Calculated properties

Q: What does PBEsol give for Si: the Si(001) surface with 2 As, 1 P and 1 H added, structure fa274f?
A: The energy relative to the starting structure is 1.05 eV.